Relaxed structures from a DFT study of amorphous Mo45Si30O25; melt-quenched

They can include metastable forms, forms that only their symmetry keeps from distorting, and reference structures, such as a clean host or a free molecule. Many lattices were held, and may come from another functional. Learned potentials proposed many of the starting structures, and made any amorphous part.

A cell of the glass (63 Mo, 35 O and 42 Si atoms), relaxed in PBEsol with its volume free:
140
Lattice="12.3671 0 0 0 12.3671 0 0 0 12.3671" pbc="T T T"
Mo 11.123 12.185 0.096
Mo 2.97 4.679 0.167
Si 3.908 9.752 0.217
Si 9.512 5.728 0.34
Mo 5.329 3.518 0.533
Si 5.286 6.087 0.699
Si 10.179 10.013 0.877
Si 9.212 2.375 1.113
Mo 0.725 3.026 1.148
Mo 8.536 12.324 1.144
Si 7.265 7.206 1.242
Mo 11.489 7.43 1.325
Mo 1.742 8.617 1.34
Mo 7.814 4.331 1.587
Mo 5.76 11.167 1.674
Mo 5.095 8.308 1.817
Mo 7.898 9.591 1.804
Mo 1.401 0.532 1.939
Mo 0.918 5.518 1.955
Mo 4.203 0.941 2.135
Mo 12.363 10.418 2.067
Mo 10.634 4.298 2.213
Si 2.906 3.008 2.278
Mo 2.864 10.924 2.312
Si 6.77 1.353 2.424
Mo 11.142 1.381 2.352
O 5.833 4.268 2.395
O 3.07 4.893 2.351
Mo 9.239 6.788 2.604
Si 3.688 6.471 2.734
O 2.109 7.06 2.703
Si 10.348 8.892 3.094
Mo 10.072 11.388 3.091
O 7.527 2.765 3.22
O 4.516 11.512 3.208
O 8.816 4.889 3.326
Si 7.537 11.587 3.374
O 5.511 1.791 3.589
Mo 0.502 8.098 3.557
Si 11.492 6.011 3.739
Mo 0.856 2.838 3.8
Si 5.875 3.483 3.921
Mo 9.019 1.396 4.014
O 5.75 8.369 4.014
Si 7.436 8.563 3.95
Si 1.25 10.832 4.327
O 3.946 6.443 4.367
Mo 2.261 0.906 4.47
O 4.35 3.8 4.512
O 7.968 6.994 4.466
Si 10.9 2.882 4.687
O 6.678 4.678 4.779
Si 8.13 5.365 4.813
Mo 11.923 0.426 4.856
Mo 11.405 9.86 5.013
Si 4.678 7.701 5.063
O 1.774 4.348 5.269
O 1.374 7.117 5.284
Mo 9.005 11.603 5.311
Si 3.132 3.226 5.441
O 11.77 5.579 5.403
O 7.955 9.365 5.352
O 3.728 8.906 5.572
O 3.782 0.149 5.805
O 9.252 5.098 5.888
O 6.689 0.01 5.97
Si 7.516 1.44 6.103
Si 0.956 5.695 6.119
O 10.385 8.022 6.085
Mo 1.658 9.009 6.127
O 6.399 2.652 6.294
O 5.506 7.14 6.317
Mo 0.462 2.78 6.482
Si 9.051 8.892 6.501
Mo 10.178 1.643 6.798
O 9.765 10.347 6.784
Mo 2.111 11.742 6.785
Mo 10.808 4.44 6.96
O 4.74 4.56 7.113
Si 12.302 10.573 7.181
Mo 3.241 1.567 7.274
Si 5.591 5.91 7.342
Mo 12.027 8.03 7.297
Mo 5.163 11.987 7.263
O 7.163 5.531 7.391
Mo 3.856 9.779 7.429
Si 12.257 0.562 7.487
Si 5.265 2.972 7.533
O 8.152 8.2 7.647
O 8.208 1.382 7.683
Si 2.239 7.555 8.155
O 6.801 11.257 8.196
O 9.315 4.575 8.447
Si 2.105 3.411 8.481
Mo 0.674 5.492 8.526
Si 7.687 4.905 8.828
O 5.15 6.598 8.772
Mo 11.955 2.755 8.937
Mo 10.937 9.841 9.044
Mo 1.51 9.902 8.963
O 9.446 11.208 9.095
Mo 9.155 2.515 9.242
Si 7.908 8.017 9.23
Si 3.385 11.53 9.255
Mo 7.26 0.477 9.391
Mo 1.559 0.877 9.355
Mo 10.687 0.383 9.508
Mo 4.258 8.342 9.497
Mo 4.857 1.237 9.597
O 7.995 6.429 9.616
Si 0.188 7.791 9.632
O 6.446 8.643 9.675
Mo 5.656 10.619 9.684
Mo 10.715 4.631 9.99
O 9.111 8.826 9.982
Mo 6.418 3.245 10.111
Si 2.6 5.691 10.065
Si 0.059 11.379 10.338
Si 3.85 3.421 10.445
Mo 5.065 5.604 10.534
Mo 1.208 3.62 10.874
Mo 9.135 10.699 11.03
Si 10.944 6.917 11.125
Si 2.08 8.921 11.101
Si 8.872 0.944 11.262
Si 8.55 3.607 11.468
Mo 10.911 2.489 11.643
Mo 7.273 5.754 11.6
Mo 12.001 9.279 11.643
Si 0.741 1.2 11.72
Mo 1.009 6.572 11.743
Mo 4.429 12.006 11.659
Mo 6.259 8.888 11.806
Si 6.923 11.346 11.78
Mo 3.56 7.271 11.942
Mo 9.073 8.131 12.1
Mo 1.806 11.259 12.144
Mo 3.185 1.78 12.238
Mo 6.322 1.4 12.3
Si 11.767 4.802 12.364

A cell of the glass (63 Mo, 35 O and 42 Si atoms), relaxed in PBEsol with its volume free:
140
Lattice="12.5116 0 0 0 12.5116 0 0 0 12.5116" pbc="T T T"
Mo 4.941 2.165 0.075
Si 10.51 2.802 0.127
Si 6.601 4.263 0.116
Mo 8.086 6.409 0.114
Mo 3.861 4.523 0.311
Mo 1.377 8.953 0.499
Mo 11.457 10.78 0.524
Mo 2.877 11.326 0.634
O 0.514 4.511 0.786
Mo 1.472 6.419 0.855
Mo 9.037 8.769 1.101
Si 0.352 2.879 1.24
O 12.049 9.093 1.342
Mo 8.786 4.255 1.398
Mo 3.839 7.251 1.409
Mo 6.339 8.223 1.404
Mo 6.886 0.209 1.625
Si 5.217 10.713 1.575
Mo 9.184 11.427 1.612
Si 10.116 6.528 1.695
Mo 4.113 0.537 1.891
Mo 8.975 1.634 1.851
Si 11.234 0.366 2.004
O 2.766 5.146 1.974
O 1.704 10.407 2.091
Mo 6.268 2.813 2.199
Mo 6.106 5.511 2.337
O 0.456 2.968 2.854
O 9.494 9.795 2.954
Mo 7.317 10.076 3.036
O 9.492 3.264 3.062
Mo 8.072 6.759 3.138
O 2.876 0.976 3.336
Si 1.23 7.336 3.297
Si 2.985 5.092 3.597
Si 5.298 7.998 3.629
Si 1.101 10.227 3.587
O 11.409 0.387 3.696
O 11.998 10.133 3.744
Si 5.766 12.017 3.717
O 4.61 5.035 3.843
O 12.181 7.024 3.813
Mo 7.973 4.23 3.883
O 2.566 3.663 4.232
O 1.705 8.787 4.166
Si 10.524 9.806 4.243
O 2.163 6.308 4.265
Mo 7.028 1.675 4.387
Si 1.056 3.044 4.354
O 1.482 11.463 4.531
Si 2.222 0.387 4.676
O 9.722 6.081 4.692
Mo 5.209 3.319 4.937
O 8.912 0.413 4.959
Si 10.552 0.765 5.026
Si 11.093 6.93 5.013
Si 7.418 8.46 5.047
O 1.152 1.586 5.085
O 0.069 4.079 5.162
O 10.554 8.488 5.214
O 10.667 2.364 5.277
Mo 5.55 10.098 5.321
Si 8.106 11.384 5.273
O 8.313 2.839 5.441
Mo 5.709 6.086 5.352
Mo 3.717 8.681 5.44
O 9.806 10.752 5.37
O 3.216 0.049 5.938
Mo 5.37 0.435 6.038
Mo 8.079 6.212 6.04
Si 11.448 3.446 6.145
O 11.401 0.175 6.31
Si 7.24 3.867 6.267
O 4.373 2.227 6.375
O 11.793 6.606 6.43
O 2.221 3.623 6.927
Mo 9.17 9.255 6.91
O 10.566 4.49 7.031
Si 4.065 7.029 7.166
O 12.279 2.63 7.317
Mo 6.519 8.148 7.354
Si 12.137 0.989 7.504
Mo 6.95 10.807 7.466
O 1.206 0.579 7.695
Si 4.515 9.782 7.743
Mo 2.561 11.421 7.681
Si 7.052 0.651 7.838
Mo 2.919 1.868 7.799
Mo 3.842 4.5 7.824
Si 11.4 5.799 7.829
Mo 5.741 2.676 7.882
Si 6.088 5.671 7.959
Si 9.058 7.205 8.181
Mo 8.404 4.659 8.346
Mo 2.295 8.685 8.432
Mo 1.155 3.954 8.593
Si 2.442 6.249 8.744
Si 9.467 10.962 8.694
O 11.177 0.878 8.786
Mo 4.744 12.317 8.841
Si 0.473 10.425 8.876
Si 7.944 2.356 9.387
Mo 10.883 8.843 9.353
Mo 7.834 9.2 9.439
Mo 4.899 7.882 9.57
Mo 1.901 0.105 9.772
Mo 0.281 6.262 9.784
Mo 3.426 2.675 10.008
Mo 7.43 6.467 9.965
Si 5.691 10.275 10.012
Mo 7.824 12.305 10.049
Mo 10.24 6.189 10.107
Mo 6.098 4.063 10.169
Mo 11.353 11.869 10.197
Si 5.755 1.574 10.272
Mo 10.23 1.894 10.31
Si 11.587 4.028 10.257
Si 3.875 5.191 10.297
Si 0.787 2.265 10.373
Mo 3.004 10.139 10.401
Si 0.687 8.625 10.558
Mo 9.003 4.154 11.045
Mo 2.692 7.207 11.225
Si 9.181 8.061 11.16
O 3.147 12.09 11.318
Mo 1.507 4.511 11.394
Si 6.665 8.324 11.427
Mo 9.682 10.427 11.354
Si 0.793 11.124 11.493
Mo 5.094 12.035 11.715
Mo 5.357 6.369 12.023
O 7.09 12.509 12.038
Si 9.827 0.372 12.149
Mo 7.73 2.098 12.059
Mo 11.434 7.881 12.298
Mo 4.403 9.148 12.328
Mo 12.438 0.999 12.361
Si 2.408 2.126 12.361
Mo 7.257 10.5 12.398
Mo 11.33 5.342 12.455

A cell of the glass (63 Mo, 35 O and 42 Si atoms), relaxed in PBEsol with its volume free:
140
Lattice="12.3905 0 0 0 12.3905 0 0 0 12.3905" pbc="T T T"
Si 4.87 2.233 0.049
Si 4.366 7.047 0.053
Mo 1.65 0.929 0.179
Mo 4.582 9.581 0.182
Si 5.625 5.005 0.402
Mo 4.414 12.158 0.501
Mo 1.749 10.952 0.682
Mo 6.787 7.333 0.798
Mo 11.602 12.009 0.848
Si 11.817 7.4 0.926
O 1.88 4.077 1.149
Mo 11.252 2.288 1.152
O 11.571 5.814 1.151
Mo 6.969 0.824 1.346
Si 8.687 2.635 1.355
O 0.843 7.902 1.38
Si 9.177 11.205 1.476
O 10.51 8.136 1.589
Mo 2.815 8.122 1.722
Mo 7.593 4.865 1.91
Si 3.395 1.469 2.024
Si 6.095 10.936 2.001
Si 1.253 2.976 2.232
O 0.382 10.908 2.186
Mo 5.406 3.191 2.3
Si 5.29 8.49 2.353
Mo 7.938 9.159 2.357
O 12.059 3.672 2.502
Mo 9.135 6.792 2.494
Mo 4.802 6.044 2.639
Mo 9.947 0.848 2.665
Mo 0.768 0.5 2.831
Mo 3.644 10.322 2.832
O 2.719 6.355 2.896
Mo 9.772 3.875 3.22
Mo 5.193 0.364 3.523
Si 6.916 7.102 3.546
O 2.199 8.954 3.508
Mo 7.59 2.216 3.737
O 10.407 5.762 3.711
O 9.38 8.49 3.77
Mo 8.006 11.702 3.844
Mo 1.074 10.559 4.109
Mo 2.859 2.525 4.204
Mo 11.728 2.395 4.258
O 0.448 5.831 4.283
Si 2.035 6.007 4.348
Mo 6.229 9.806 4.268
Si 2.854 12.341 4.258
Mo 6.933 4.736 4.35
O 11.533 9.963 4.403
Mo 11.087 11.932 4.568
O 2.759 4.563 4.674
Si 11.516 5.009 4.734
O 4.628 6.856 4.654
Si 5.401 2.478 4.837
Mo 3.618 8.634 4.999
Si 8.563 9.201 5.049
Si 9.308 1.142 5.119
Mo 4.703 4.848 5.276
O 2.288 7.093 5.544
Si 4.6 11.131 5.533
Mo 0.878 0.655 5.619
Mo 9.368 3.473 5.825
O 11.328 7.966 5.848
Mo 6.705 0.164 5.973
Mo 6.214 7.473 6.001
O 0.93 9.534 5.975
Si 11.534 9.602 6.094
O 10.957 5.494 6.251
Mo 3.936 1.083 6.372
Si 7.862 5.236 6.54
Mo 2.365 10.91 6.541
Mo 9.328 11.27 6.592
Si 1.783 2.642 6.653
Si 6.871 10.225 6.743
Mo 11.112 1.333 6.883
Mo 6.693 2.951 6.873
O 1.276 4.191 6.913
O 4.9 6.011 6.958
Si 11.343 6.889 7.033
Si 4.491 9.151 7.173
Mo 2.152 8.293 7.272
Si 8.572 1.235 7.394
Mo 8.91 8.996 7.549
O 0.491 6.643 7.624
Si 12.323 11.678 7.743
O 2.884 2.279 7.941
Si 5.561 4.838 7.985
Si 10.616 3.433 8.052
Si 7.403 6.813 8.141
Si 0.724 5.073 8.152
Si 5.781 1.14 8.338
O 10.462 7.51 8.27
Mo 4.643 11.38 8.297
Mo 2.207 0.363 8.402
O 11.639 4.604 8.641
O 3 7.064 8.744
Mo 6.398 8.872 8.749
Mo 11.235 9.726 8.757
Si 1.795 10.133 8.922
Mo 7.535 11.632 8.943
Si 12.303 1.418 9.112
Mo 7.895 4.599 9.062
O 4.284 4.696 9.124
Mo 10.136 12.278 9.12
O 1.754 5.009 9.345
O 9.576 3.323 9.382
Mo 7.952 1.96 9.631
Mo 3.911 8.673 9.581
Si 3.162 5.733 9.829
Mo 5.561 3.052 9.924
Mo 9.052 7.267 9.903
Si 8.801 9.766 9.949
Mo 3.458 1.516 10.388
Mo 0.439 11.65 10.415
Mo 6.436 6.061 10.465
Si 5.63 10.506 10.471
O 4.296 6.845 10.661
Mo 3.218 11.324 10.672
Si 12.198 8.834 10.792
Mo 6.109 0.549 10.977
O 1.289 8.056 10.972
Si 6.98 8.392 11.084
Si 11.302 1.207 11.23
O 1.998 2.621 11.277
Mo 9.602 3.361 11.379
O 2.94 5.137 11.401
Mo 10.305 10.926 11.414
O 0.31 4.726 11.505
O 11.324 7.712 11.718
Si 2.448 9.006 11.682
Mo 7.11 3.194 11.903
Si 1.767 4.137 11.911
Mo 8.56 5.69 11.914
Mo 8.892 0.675 11.982
O 12.362 10.143 11.965
Mo 7.371 10.599 12.246
Si 11.279 4.738 12.335
Mo 9.256 8.472 12.33
